DFT results

According to DFT-PBEsol, GeSiO$_4$ (P2$_1$/c) has a theoretical smallest direct gap of 2.849 eV. At the MACE-MPA-0 (machine-learned potential) level, wolframite-type TaScO$_4$ shows a volume of 12.0 Å³/atom. According to DFT-PBE, Al on the Mo site in MoNbSe$_2$Te$_2$ (P3m1) (1 of 4 replaced) has a density of states within about 0.4 eV of the Fermi level of 0.585 states/eV per atom. At the DFT-PBEsol level, PtRbCsI$_6$ (F$\bar{4}$3m) shows an energy of mixing from Cs2PtI6 and Rb2PtI6 in the Fm-3m structure of 0.498 meV/atom. At the PET-OMat-S (machine-learned potential) level, Au$_2$AgRb$_3$C$_6$N$_6$ (P$\bar{1}$) shows a formation energy of -0.16 eV/atom. According to DFT-PBE, the (10-10) surface of Zn3Si2GeN6 (P31m) (4.7 Å film) has an electron affinity of 4.65 eV. According to DFT-PBEsol, the (100) surface plane of TiHfO$_4$ (P$\bar{4}$2$_1$m) (7.1 Å thin film) has a mean distance to the nearest neighbour of 1.904 Å, a distance between the film's outermost nuclei of 6.698 Å and a shortest distance between two atoms of 1.807 Å. According to DFT-PBEsol, YTh3P7Cl (Pm) (middle pair) has a density of states within about 0.4 eV of the Fermi level of 0.153 states/eV per atom and an interaction energy of the pair (negative for attraction) of 0.452 eV. According to DFT-PBE, WTiCN (P3m1) has a formation energy of -0.67 eV/atom. According to DFT-PBEsol, wurtzite ZnS has a lattice constant a of 3.785 Å and a lattice constant c of 6.212 Å. Experimentally, it has a = 3.82, c = 6.26 Å (hexagonal). According to DFT (LDA), the (110) surface plane of fcc Co (5.0 Å thin film) has a density of states within about 0.2 eV of the Fermi level of 1.262 states/eV per atom, a spin polarisation near the Fermi level of -71.68 % and a largest spin moment on one atom of 1.815 μB. According to DFT-PBE, the (001) surface plane of Pd (Fm$\bar{3}$m) (13.7 Å thin film) (remark: doubtful: it includes the strain energy of another functional's geometry) has a surface energy of 1.67 J/m2. Experiment gives Pd (fcc, Fm-3m) a mean surface energy of 2.1 J/m². According to DFT (LDA), a neutral Mg-site vacancy in ZnMgO$_2$ (Pmn2$_1$) (simulation box of 32 atoms) has a theoretical widest gap near the Fermi level of 1.929 eV and a theoretical gap between filled and empty levels of 0.000 eV. As measured, Mg0.5Zn0.5O (alloy) has a band gap of 4.5 eV (film). At the r2SCAN+D3(BJ)-ATM level, a neutral O-site vacancy in HfO$_2$ (P4$_2$/nmc) (simulation box of 48 atoms) shows a theoretical widest gap near the Fermi level of 2.792 eV and a theoretical gap between filled and empty levels of 1.721 eV. Experiment gives undoped HfO2 (amorphous) a band gap of 5.7 eV (electron energy loss spectroscopy). According to r2SCAN+D3(BJ), BiSb$_5$Te$_9$ (Cm) has a theoretical band gap of 0.36 eV. At the PBE+D3(BJ) level, a free-standing 2D crystal of NbSSe (Pm) (thickness of 2 layers) shows a density of states within about 0.2 eV of the Fermi level of 0.777 states/eV per atom.